Calculated properties

Compound & Space group & Functional & Mean distance from Ga to its 4 nearest neighbours [Å] \\
\hline
In$_3$GaAl$_2$P$_2$As$_4$ & P1, no. 1 & PBEsol & 2.442 \\